First-principles data

With r²SCAN+rVV10, we obtain for AlSiCN(112̄0) surface (space group P3m1, No. 156) an ionization energy of 5.40 eV. With r2SCAN meta-GGA, we obtain for CsCuO(110) surface (space group Cmcm, No. 63) an ionization energy of 1.59 eV. Calculations on In₃AlO₆(111) surface (space group Ia3̄, No. 206) with r2SCAN meta-GGA yield an ionization energy of 6.21 eV. With r²SCAN+rVV10, we obtain for BiCuP₂Se₆(0001) surface (space group R3̄, No. 148) an ionization energy of 5.94 eV.